First-principles data

## Ga5PtRh4 [No. 123], (110) facet, t_film = 4.1 Å
r2SCAN+SOC results
remark: doubtful
average DOS within approximately ±0.2 eV of the Fermi level: 0.463 states/eV per atom

## CHf2Se [No. 160], (11-20) facet, t_film = 5.1 Å
DFT-PBEsol results
average DOS within approximately ±0.2 eV of the Fermi level: 0.540 states/eV per atom

## As2EuRu2 [No. 139], (101) facet, t_film = 3.9 Å
DFT-r2SCAN results
average DOS within approximately ±0.2 eV of the Fermi level: 0.977 states/eV per atom
near-EF spin polarization: 48.47 %
largest single-site spin moment (m_max): 6.494 μB

## Co3MoTi4 [No. 123], (110) facet, t_film = 10.7 Å
DFT-r2SCAN results
average DOS within approximately ±0.2 eV of the Fermi level: 0.760 states/eV per atom

## Co2Cr [No. 63], (001) facet, t_film = 9.8 Å
DFT-PBEsol results
remark: doubtful
average DOS within approximately ±0.2 eV of the Fermi level: 1.271 states/eV per atom
near-EF spin polarization: -18.47 %
largest single-site spin moment (m_max): 1.018 μB

## BaIn2Y [No. 123]
GAM results
average DOS within approximately ±0.2 eV of the Fermi level: 0.701 states/eV per atom
average Fermi velocity: 4.126 10⁵ m/s

## RuRh3 [P4/mmm], (110) surface, 7.5 Å film
SCAN+rVV10 results
average DOS within approximately ±0.2 eV of the Fermi level: 1.558 states/eV per atom

## BaPdBiSb [Cmcm]
DFT-r2SCAN results
average DOS within approximately ±0.2 eV of the Fermi level: 0.325 states/eV per atom

## InIr2Nb2 [No. 127]
rev-vdW-DF2 results
average DOS within approximately ±0.2 eV of the Fermi level: 0.529 states/eV per atom

## TaWC2 [P-6m2], (11-20) surface, 4.4 Å film
DFT-HSE06 results
average DOS within approximately ±0.2 eV of the Fermi level: 0.291 states/eV per atom

## Ba2S3Y, film, in (10-10) orientation,, ca. 14 Å thick, in the ordered crystal's own setting
DFT-r2SCAN results
average DOS within approximately ±0.2 eV of the Fermi level: 0.297 states/eV per atom

## Au5Sb2Sn2 [No. 12], (010) facet, t_film = 6.7 Å
DFT-PBEsol results
average DOS within approximately ±0.2 eV of the Fermi level: 0.483 states/eV per atom

## TaCo [Cmcm], (010) surface, 4.1 Å film
DFT-HSE06 results
average DOS within approximately ±0.2 eV of the Fermi level: 0.866 states/eV per atom

## InPtY2, film, in (110) orientation,, approximately 10 Å thick, indexed in the ordered unit cell, with Ga on the outermost In sites
rev-vdW-DF2 results
average DOS within approximately ±0.2 eV of the Fermi level: 0.664 states/eV per atom

## Fe3In [No. 194], (0001) facet, t_film = 8.4 Å
DFT-PBEsol results
average DOS within approximately ±0.2 eV of the Fermi level: 0.881 states/eV per atom
near-EF spin polarization: -63.81 %
largest single-site spin moment (m_max): 2.515 μB

## V5MnRu4 [P4/mmm]
r2SCAN+rVV10 results
average DOS within approximately ±0.2 eV of the Fermi level: 1.263 states/eV per atom

## ScPd2In7 [I4/mmm], (100) surface, 4.5 Å film
DFT-PBEsol results
average DOS within approximately ±0.2 eV of the Fermi level: 0.710 states/eV per atom

## AlC2Hf4Te [No. 187], (11-20) facet, t_film = 8.4 Å
DFT-HSE06 results
average DOS within approximately ±0.2 eV of the Fermi level: 0.415 states/eV per atom

## BiNb5 [No. 65]
r2SCAN+SOC results
average DOS within approximately ±0.2 eV of the Fermi level: 0.768 states/eV per atom

## AlAu2CaGa [No. 119], (100) facet, t_film = 8.3 Å
DFT-PBEsol results
average DOS within approximately ±0.2 eV of the Fermi level: 0.578 states/eV per atom

## NZr4 [No. 64], (110) facet, t_film = 11.1 Å
DFT (LDA) results
average DOS within approximately ±0.2 eV of the Fermi level: 0.972 states/eV per atom

## CoIr2Zn, film, in (110) orientation,, ~8 Å thick, outermost Co replaced by Ru
DFT-HSE06 results
average DOS within approximately ±0.2 eV of the Fermi level: 0.404 states/eV per atom
near-EF spin polarization: -28.90 %
largest single-site spin moment (m_max): 2.208 μB

## FePt3Ga [C2/c], (100) surface, 4.4 Å film
DFT-r2SCAN results
average DOS within approximately ±0.2 eV of the Fermi level: 0.491 states/eV per atom
near-EF spin polarization: -26.05 %
largest single-site spin moment (m_max): 3.555 μB

## CoGaRuTa [No. 216], (110) facet, t_film = 8.5 Å
HISS results
average DOS within approximately ±0.2 eV of the Fermi level: 0.244 states/eV per atom
near-EF spin polarization: 48.43 %
largest single-site spin moment (m_max): 1.633 μB